{"compound": "monoclinic ordered SnSe0.875S0.125", "space_group": "Cm", "method": "rev-vdW-DF2", "energy of mixing from SnS and SnSe in the Pnma structure [meV/atom]": 2.364}